Compound; Case; Method; Bond distance of the new C-Si bond in the product state [Å]; C–C distance for the bond formed in the reaction, in the product [Å]
4H-SiC(11-20) with all other sites capped by H; "reaction C2H2(g) → C2H2* (addition to dangling bonds; one C atom bonds to each site) at two top atoms that surface each other across a trough (bare Si and bare C), 1.07 nm² cell"; r2SCAN+rVV10; 1.87; 1.51